Crystal; Symmetry; System; Method; Remark; Result
wurtzite ZnO; P63mc, #186; B substituting for Zn, q = +1, without phonon-carrier scattering, orientational average; HSE06 (partly with r2SCAN force constants) + T-matrix and Boltzmann transport; "the same calculation in r2SCAN missed its lab check on dopants that give free carriers; the defect's scattering is probably a little low"; "κ_L at 300 K with 1 × 10¹⁷ defects/cm³ 54.1 W m⁻¹ K⁻¹; κ_lat(300 K) at a defect concentration of 1×10¹⁸ cm⁻³ 53.9 W m⁻¹ K⁻¹; κ_ph (T = 300 K, n_def = 1 × 10¹⁹ cm⁻³) 52.0 W m⁻¹ K⁻¹; lattice thermal conductivity at 300 K for a defect concentration of 1 × 10²⁰ cm⁻³ 40.2 W m⁻¹ K⁻¹; phonon thermal conductivity at 300 K and a defect density of 1 × 10²¹ cm⁻³ 17.7 W m⁻¹ K⁻¹"
dimerized Si(100)-(2×1) with one terminal Si-Br bond per dimer atom; -; etch step (*Si)2(*SiBr)SiBr + HCl(g) → (*Si)2SiBrCl + *SiHBr (HCl breaking the Si-Si dimer bond), A_cell = 1.18 nm²; r2SCAN+rVV10; -; "change in zero-point energy from the adsorbed reactant to the transition state -0.03 eV; ZPE correction to the transition-state energy relative to the separated reactants -0.02 eV; change in zero-point energy upon adsorption, before reaction 0.01 eV; zero-point energy correction to the reaction energy relative to the separated reactants 0.06 eV"
elementary step cyclo[C(CH3)CH2CH2CH2CH2]* → cyclo[C(CH3)CH2CH2CH2CH]* + H* on the Ir(211) surface; -; -; harmonic transition-state theory on r2SCAN+rVV10//rev-vdW-DF2; the same calculation in rev-vdW-DF2 missed its lab check on barriers; "200 °C forward rate constant, log10(k/s⁻¹) 13.0; 300 °C forward rate constant, log10(k/s⁻¹) 13.1; 400 °C forward rate constant, log10(k/s⁻¹) 13.1; 300 °C reverse rate constant per site at unit coverages, log10(k/s⁻¹) 2.5"
gas-phase dissociative electron attachment e⁻ + Si(iBu)Cl3 → SiCl3⁻ + iBu; -; -; PBE0-D3(BJ)//ωB97X-D3(BJ); not checked against measurements; minimum energy thermochemically required for the reaction at 0 K 0.93 eV
amorphous InGaO_x (In/Ga = 1/1); -; "In atom (bonded to 5 O; to 6 O without the defect; 3.88 Å from the defect) at interstitial H (charge -1; as H on metal; nearest metals Ga at 1.7 Å, In at 2.0 Å, In at 2.7 Å, Ga at 3.0 Å and In at 3.6 Å)"; HSE06 on r2SCAN geometries; "such values missed their lab check, which had only other elements; a learned potential made the glass; usually not the lowest form at this charge"; ¹¹⁵In quadrupolar coupling constant C_Q 147 MHz
gas-phase reaction CoCl2(PMe3) → CoCl2 + PMe3; -; -; ωB97M(2)//PBE0-D3(BJ); "this method missed its lab check; a ground state's spin is unsure"; ΔH_diss(298 K) of the bond 125.2 kJ/mol
monoclinic (P21/c) ZrO2 with La on 3.12% of the cation sites and Cl on 1.56% of the anion sites; -; stress-free, one quasi-random Zr31LaO63Cl cell; DFT-PBEsol; not checked against measurements; "smallest pseudocubic lattice constant 5.154 Å; second-longest pseudocubic lattice parameter 5.259 Å; long-axis lattice parameter of the pseudocubic cell 5.287 Å"
ordered Ga0.125Al0.875N; No. 8; Y on the Al site (Y(Al)), ordered alloy structure, 2a position with 4 bonds to N averaging 1.90 Å in the host, growth conditions minimizing the defect formation energy, μ − μ(element) = -2.62 eV for Y and -1.96 eV for Al; r2SCAN with HSE06 band edges; "not converged with the cell's size; not checked against measurements"; "charge-state 0 formation energy (E_F at the VB maximum) 2.11 eV; charge-state -1 formation energy (E_F at the VB maximum) 7.94 eV"
reaction Ru(acac)3* → Ru(acac)2* + acac* on Ru/Si-terminated CsCl-type RuSi(110); -; acac: acetylacetonate; rev-vdW-DF2; "this method missed its lab check; DFT didn't follow the whole path"; "energy barrier for the surface reaction from the adsorbed initial state 0.45 eV; transition-state energy referenced to the vapour-phase reactant -0.79 eV"
amorphous InZnO_x (In/Zn = 1/2); -; O atom (bonded to 1 In and 2 Zn at 1.84 to 2.05 Å), no defects, quench #1; r2SCAN with semicore states; "such values missed their lab check; a learned potential made the glass"; ¹⁷O quadrupolar coupling constant C_Q 4.78 MHz
SiMe3Cl adsorbed on bare amorphous InGaZnO4; -; adsorbed as the whole molecule, 0.86 per square nanometre; r2SCAN+rVV10; "not checked against measurements; one small patch, and a learned potential made the glass; at best metastable, as a reacted form is lower in r2SCAN+rVV10"; E_ads (negative for stable adsorption) -1.19 eV
a-In–Ga–Zn–O with cation ratio In:Ga:Zn = 2:2:1; -; Ga atom (bonded to 5 O at 1.87 to 2.24 Å), no defects, quench #2; HSE06 on r2SCAN geometries; "such values missed their lab check; a learned potential made the glass"; ⁷¹Ga quadrupolar coupling constant C_Q -23.8 MHz
second intermediate in the aqueous oxidation of the Ge-Si bond of Ge(OSiH3)(SiH3)2-SiH3 (a cluster model of SiGe under its native oxide) by HO2⁻; -; "3 further explicit waters, etchant at 1 mol/L, multistep oxidation; at this point: with the bond whole"; B3LYP-D4/C-PCM; -; Ge–Si distance to the leaving group 2.835 Å
wurtzite AlN co-doped with Ca (16.7% of cation sites) and Zr (16.7% of cation sites); -; (0001) film, +3% biaxial strain, one Al32Ca8Zr8N48 SQS; DFT-PBEsol; not checked against measurements; √(C_33^D/ρ) 7.56 km/s
amorphous ZrO2 on amorphous Al2O3; -; "O atom (bonded to 3 Al at 1.75 to 1.93 Å; 1.2 Å from the defect's centre; 3.2 Å into the amorphous Al2O3 from the interface) at an O vacancy (charge +2; 3.1 Å into the amorphous Al2O3 from the interface) in a stack"; r2SCAN ΔSCF on HSE06 geometries; "atoms' shifts narrowly missed their lab check; one small model of the interface; includes a wider rearrangement of the stack; atoms move off their sites; the defect has rebonded away from its first site"; O 1s BE shift vs. the same atom without the defect 1.23 eV
the reaction Ni(tmeda)Cl2* + AlH2* → Ni(tmeda)Cl* + AlH2Cl* on Al/Ni-terminated NiAl(110); -; tmeda: tetramethylethylenediamine; rev-vdW-DF2; "this method missed its lab check; the saddle is only one stage's, and another may be higher; DFT didn't follow the whole path"; transition-state energy relative to the separately adsorbed reactants 0.17 eV
amorphous InZnO_x (In/Zn = 1/3); -; "O atom (bonded to 2 In and 2 Zn; 3.14 Å from the defect) at an O vacancy holding one H (charge -1; as H on metal; the missing O was bonded to 1 In and 3 Zn; nearest metals Zn at 1.9 Å, Zn at 2.0 Å, Zn at 2.1 Å, In at 2.1 Å and Zn at 3.0 Å)"; DFT-r2SCAN; "not checked against measurements; a learned potential made the glass; it may ionize in a larger cell; metals trap two of the electrons, and in HSE06 such forms are almost never as stable as charge +1; without the cell's charged background, about 0.2 eV higher per unit of positive charge; with the core hole its sign may differ"; "initial-state ΔBE(O 1s) vs. the O mean in the defect-free film -0.06 eV; initial-state oxygen 1s core-electron binding energy minus that of the same atom without the defect -0.24 eV"
a-In-Zn-O (In:Zn = 1:5) containing an O_i defect; -; E_F = E_CBM, μ = ½E(O2); DFT-r2SCAN; "a learned potential made the glass; not checked against measurements, and a related check on crystals missed"; "site-to-site standard deviation of the formation energy in charge state 0 0.21 eV; site-to-site standard deviation of the formation energy in charge state -2 0.44 eV"
a-In–Ga–Zn–O with cation ratio In:Ga:Zn = 5:1:6; -; Ga atom (bonded to 4 O at 1.80 to 1.85 Å), no defects, quench #2; DFT-r2SCAN; "such values missed their lab check; a learned potential made the glass"; "⁷¹Ga quadrupolar coupling constant C_Q 10.1 MHz; asymmetry parameter of the nuclear quadrupole interaction 0.49"
HfO2 (monoclinic, P21/c) with an overall Al cation-site occupancy of 12.5%, a compensating O-site vacancy fraction of 3.12% and dopants filling in sequence consecutive cation planes parallel to the polar phase's ac plane; -; Hf28Al4O62 cell at its equilibrium lattice parameters; DFT-r2SCAN; -; "direction-averaged clamped-strain static permittivity 16.7; smallest principal value of ε_r^S (static) 14.4; second-largest principal static permittivity at constant strain 17.0; largest principal static relative permittivity ε^S 18.6"
gaseous ReO3⁺; -; singlet, cation of: rhenium trioxide; ωB97X-D3(BJ); -; zero point energy (ZPE) 0.271 eV
dipolar dissociation (DD) channel e⁻ + BClBr → Br⁻ + [BCl]⁺ + e⁻ (gas phase); -; -; CCSD(T)//ωB97X-D3(BJ); not checked against measurements; minimum energy thermochemically required for the reaction at 0 K 9.25 eV
clean Cu(111); -; "reaction SiH2I2 → SiH2I* + I* at a full inhibitor layer of aniline (bound by aniline → C6H6N* + ½ H2; 5.4 per nm²), 1.48 nm² supercell, gas pressure 10 Pa"; transition-state theory on r2SCAN+rVV10; "not checked against measurements; from a constrained structure, not a true saddle; the final products' energy is unknown; with estimated vibrations"; "log10(r_net / s⁻¹) per site at 250 °C, competing reactions neglected -29.1; log10(r_net / s⁻¹) per site at 400 °C, competing reactions neglected -22.4; log10(r_net / s⁻¹) per site at 550 °C, competing reactions neglected -18.1"
wurtzite AlN co-doped with Ca (16.7% of cation sites) and Si (16.7% of cation sites); -; (0001) film, +1% biaxial strain, one Al32Ca8Si8N48 SQS, single-domain; r2SCAN+rVV10; this method missed its lab check; effective piezoelectric coefficient d33,f of a clamped film along the film normal 4.48 pm/V